[PET-OMat-S (machine-learned potential)] AgTeS (P1, no. 1): shear modulus (Hill average) = 9.07 GPa, Young's modulus (Hill average) = 24.21 GPa, highest zone-centre vibration of the computed cell = 481.1 cm⁻¹, Poisson's ratio (Hill average) = 0.335, longitudinal speed of sound in a polycrystal = 2.603 km/s, transverse speed of sound in a polycrystal = 1.296 km/s
[MACE-MPA-0 (machine-learned potential)] K2TaBiO6 (Fm-3m, no. 225): shear modulus (Hill average) = 86.11 GPa, Young's modulus (Hill average) = 208.7 GPa, elastic constant C11 = 269.1 GPa, elastic constant C12 = 46.59 GPa, elastic constant C44 = 72.50 GPa, Poisson's ratio (Hill average) = 0.212
[DFT (PBEsol)] Cd2Hg2SeTe3 (Pmm2, no. 25): shear modulus (Hill average) = 13.82 GPa, Young's modulus (Hill average) = 37.49 GPa, Poisson's ratio (Hill average) = 0.356, longitudinal speed of sound in a polycrystal = 3.001 km/s, transverse speed of sound in a polycrystal = 1.417 km/s, elastic Debye temperature = 148.3 K
[PET-OMAD-S (machine-learned potential)] Cs2SiH6 (Fm-3m, no. 225): shear modulus (Hill average) = 8.03 GPa, Young's modulus (Hill average) = 20.71 GPa, elastic constant C11 = 26.39 GPa, elastic constant C12 = 11.35 GPa, elastic constant C44 = 8.39 GPa, Poisson's ratio (Hill average) = 0.289
[PET-OMat-S (machine-learned potential)] MgBeSe2 (Cm): shear modulus (Hill average) = 27.54 GPa, Young's modulus (Hill average) = 71.03 GPa, Poisson's ratio (Hill average) = 0.290, longitudinal speed of sound in a polycrystal = 5.048 km/s, transverse speed of sound in a polycrystal = 2.747 km/s, elastic Debye temperature = 326.8 K
[PET-OMat-S (machine-learned potential)] Ag3As11 (Cm, no. 8): shear modulus (Hill average) = 16.76 GPa, Young's modulus (Hill average) = 43.40 GPa, Poisson's ratio (Hill average) = 0.294, longitudinal speed of sound in a polycrystal = 3.303 km/s, transverse speed of sound in a polycrystal = 1.783 km/s, elastic Debye temperature = 200.5 K
[PET-MAD-S 1.6 (machine-learned potential)] Cs4SiGeS6 (Cm, no. 8): shear modulus (Hill average) = 7.98 GPa, Young's modulus (Hill average) = 20.56 GPa, highest zone-centre vibration of the computed cell = 569.4 cm⁻¹, energy of mixing from Cs2SiS3 and Cs2GeS3 in the C2/m structure = 0.611 meV/atom, Poisson's ratio (Hill average) = 0.289, longitudinal speed of sound in a polycrystal = 2.835 km/s
[PET-MAD-S 1.6+D3(BJ) (machine-learned potential)] KLiSe (P-6m2, no. 187): shear modulus (Hill average) = 18.52 GPa, Young's modulus (Hill average) = 44.72 GPa, elastic constant C11 = 61.58 GPa, elastic constant C12 = 16.37 GPa, elastic constant C13 = 8.05 GPa, elastic constant C33 = 45.36 GPa
[PET-MAD-S 1.6 (machine-learned potential)] AlB3P2Sb2 (Cmm2, no. 35): shear modulus (Hill average) = 68.22 GPa, Young's modulus (Hill average) = 167.5 GPa, Poisson's ratio (Hill average) = 0.227, Vickers hardness (empirical estimate) = 10.30 GPa, longitudinal speed of sound in a polycrystal = 6.563 km/s, transverse speed of sound in a polycrystal = 3.899 km/s
[HSE06 hybrid DFT] Hf2TiN2 (R-3m, no. 166): shear modulus (Hill average) = 148.2 GPa, Young's modulus (Hill average) = 363.6 GPa, elastic constant C11 = 425.1 GPa, elastic constant C12 = 90.38 GPa, elastic constant C13 = 135.4 GPa, elastic constant C33 = 422.7 GPa
[PET-OMat-S (machine-learned potential)] Mg2CdSc6In3 (C2/m, no. 12): shear modulus (Hill average) = 29.55 GPa, Young's modulus (Hill average) = 76.19 GPa, highest zone-centre vibration of the computed cell = 273.3 cm⁻¹, Poisson's ratio (Hill average) = 0.289, longitudinal speed of sound in a polycrystal = 4.575 km/s, transverse speed of sound in a polycrystal = 2.491 km/s
[PET-OMAD-S+D3(BJ) (machine-learned potential)] Cs2SrZn2S4 (C2/m): shear modulus (Hill average) = 21.55 GPa, Young's modulus (Hill average) = 53.53 GPa, highest zone-centre vibration of the computed cell = 326.1 cm⁻¹, Poisson's ratio (Hill average) = 0.242, longitudinal speed of sound in a polycrystal = 3.776 km/s, transverse speed of sound in a polycrystal = 2.202 km/s
[DFT (PBEsol)] Y2ZnGeO6 (R3, no. 146): shear modulus (Hill average) = 58.08 GPa, Young's modulus (Hill average) = 151.5 GPa, elastic constant C11 = 282.7 GPa, elastic constant C12 = 153.8 GPa, elastic constant C13 = 73.80 GPa
[PET-OMat-S (machine-learned potential)] TaIr2B4 (Immm, no. 71): shear modulus (Hill average) = 125.1 GPa, Young's modulus (Hill average) = 330.7 GPa, Poisson's ratio (Hill average) = 0.322, longitudinal speed of sound in a polycrystal = 5.703 km/s, transverse speed of sound in a polycrystal = 2.920 km/s, elastic Debye temperature = 454.4 K
[PET-MAD-S 1.6 (machine-learned potential)] Ba2Mg2Se3S (Pmm2): shear modulus (Hill average) = 23.78 GPa, Young's modulus (Hill average) = 60.77 GPa, highest zone-centre vibration of the computed cell = 313.5 cm⁻¹, energy of mixing from BaMgS2 and BaMgSe2 in the Pmmn structure = -8.478 meV/atom, Poisson's ratio (Hill average) = 0.278, longitudinal speed of sound in a polycrystal = 4.190 km/s
[DFT (PBEsol)] InGaAl2N4 (Cm, no. 8): shear modulus (Hill average) = 91.43 GPa, Young's modulus (Hill average) = 234.2 GPa, Poisson's ratio (Hill average) = 0.281, Vickers hardness (empirical estimate) = 13.81 GPa, longitudinal speed of sound in a polycrystal = 7.635 km/s